DFT results

Crystal	System	Theory	Remark	ZPE-uncorrected reaction energy (electronic energies only) [eV]	Reaction Gibbs energy at 200 °C with all gaseous species at partial pressures of 1 bar [eV]	Reaction Gibbs energy at 300 °C with all gaseous species at partial pressures of 1 bar [eV]	Reaction Gibbs energy at 400 °C with all gaseous species at partial pressures of 1 bar [eV]
reaction 1/2 [Al(N(CH3)2)3]2(g) + CoCp(CO)2(g) + H2(g) → CoAl(s) + CH3CHCH2(g) + 3 CH3NCH2(g) + C2H4(g) + 2 CO(g)	-	optB88-vdW//rev-vdW-DF2	this method missed its lab check, putting depositions too far uphill	5.13	1.13	0.35	-0.41
the reaction CoCp(CO)2(g) + 2 SiH4(g) → CoSi2(s) + CpH(g) + 2 CO(g) + 7/2 H2(g)	-	rev-vdW-DF2	this method missed its lab check, putting depositions too far uphill	-0.04	-2.21	-2.62	-3.04
reaction Mo(N(CH3)2)4(g) + 2 NH3(g) → Mo(s) + 2 CH3NCH2(g) + 4 CH3NH2(g)	-	rev-vdW-DF2	this method missed its lab check, putting depositions too far uphill	1.17	-1.35	-1.85	-2.34
reaction Ni(CH2CHCH2)Cp(g) + Si2H6(g) → NiSi2(s) + CpH(g) + CH3CHCH2(g) + 2 H2(g)	-	r²SCAN+rVV10//rev-vdW-DF2	this method missed its lab check, putting depositions too far uphill	-2.53	-3.57	-3.79	-4.01
reaction 3/2 [RhCl(PF3)2]2(g) + 11/2 SiH4(g) → Rh3Si4(s) + 6 PF3(g) + 3/2 SiCl2(g) + 11 H2(g)	-	RPBE//rev-vdW-DF2	this method missed its lab check, putting depositions too far uphill	-2.23	-10.32	-11.83	-13.34
reaction Ru(MeCp)2(g) + 12 (CH3)2NNH2(g) → Ru(s) + 12 CH3NCH2(g) + 12 HCN(g) + 19 H2(g)	-	r²SCAN+rVV10//rev-vdW-DF2	this method missed its lab check, putting depositions too far uphill	25.46	-1.16	-5.53	-9.97
the reaction Sc(acac)3(g) + 3 [Al(N(CH3)2)3]2(g) → Al3Sc(s) + 3 Al(N(CH3)2)2(acac)(g) + 12 CH3NCH2(g) + 6 H2(g)	acac: acetylacetonate	rev-vdW-DF2	this method missed its lab check, putting depositions too far uphill	21.54	6.25	3.56	0.86
overall reaction NbF₅(g) + (13/4) Si₃H₈(g) = NbSi₂(s) + (5/4) SiF₄(g) + (13/2) SiH₄(g)	-	optB88-vdW//rev-vdW-DF2	this method missed its lab check, putting depositions too far uphill	-3.86	-5.18	-5.42	-5.65
the reaction IrF6(g) + (CH3)2NNH2(g) → Ir(s) + 2 HCN(g) + 6 HF(g)	-	rev-vdW-DF2	this method missed its lab check, putting depositions too far uphill	-2.96	-7.56	-8.44	-9.32
reaction Pt(CH3)3Cp(g) + 2 H2(g) → Pt(s) + CpH(g) + 3 CH4(g)	-	RPBE//rev-vdW-DF2	this method missed its lab check, putting depositions too far uphill	-3.58	-3.97	-4.09	-4.20
reaction 2 Ni(dmap)2(g) + SiH3CH3(g) → Ni2Si(s) + 4 CH3N(CH3)CH2C(CH3)O(g) + 3 H2(g) + CH4(g)	dmap: 1-dimethylamino-2-propoxide	optB88-vdW//rev-vdW-DF2	this method missed its lab check, putting depositions too far uphill	0.42	-4.49	-5.38	-6.27
reaction 2 IrSi(s) + IrCp(CO)2(g) → Ir3Si(s) + SiO2(s) + 23/4 C(s) + 5/4 CH4(g)	-	optB88-vdW//rev-vdW-DF2	this method missed its lab check, putting depositions too far uphill	-7.55	-7.01	-6.90	-6.78
reaction CoH(PF3)4(g) + SiH3N(CH3)2(g) → CoSi(s) + 4 PF3(g) + CH3NCH2(g) + 5/2 H2(g)	-	optB88-vdW//rev-vdW-DF2	this method missed its lab check, putting depositions too far uphill	2.36	-1.90	-2.68	-3.46
reaction Ru(cod)(CO)3(g) → Ru(s) + 13/2 C(s) + 3/2 CO2(g) + 3 CH4(g)	cod: 1,5-cyclooctadiene	optB88-vdW//rev-vdW-DF2	this method missed its lab check, putting depositions too far uphill	-4.47	-6.72	-7.14	-7.55
reaction 2 Sc(MeCp)3(g) + Al(N(CH3)2)3(g) → Sc2Al(s) + 6 cyclo[C(CH2)CHCHCHCH](g) + 3/2 C2H2(g) + 3 HCN(g) + 9 H2(g)	-	rev-vdW-DF2	this method missed its lab check, putting depositions too far uphill	24.96	11.05	8.70	6.33
reaction 3 IrCp(CO)2(g) + 5 SiH3CH3(g) → Ir3Si5(s) + 3 CpH(g) + 5/2 C2H4(g) + 6 CO(g) + 17/2 H2(g)	-	RPBE//rev-vdW-DF2	this method missed its lab check, putting depositions too far uphill	3.34	-4.41	-5.84	-7.26